| formula | theory | B-N bond length in the transition state (breaking bond) [angstrom] | TS imaginary mode frequency with a frozen slab (absolute value) [1/cm] | Q_ads^TS (Bader, net) [e] | zero-point vibrational energy correction to the forward reaction barrier [eV] |
|---|---|---|---|---|---|
| decomposition of surface-bound BN(CH3)2 to surface-bound N(CH3)2 and boron adatom on Mo(111) | rev-vdW-DF2 | 2.27 | 233 | -0.95 | -0.07 |